First-principles data

| Crystal | Space group | Theory | ΔEf [eV/atom] |
|---|---|---|---|
| Ru2Lu | Fd-3m | r2SCAN | -0.34 |
| Al8MgBa3 | R-3m | r2SCAN | -0.21 |
| RhScP | P-62m | r2SCAN | -1.39 |
| CuBiO2 | P21/m | r2SCAN+rVV10 | -1.00 |
| half-Heusler MgCuSb | F-43m | r2SCAN | -0.34 |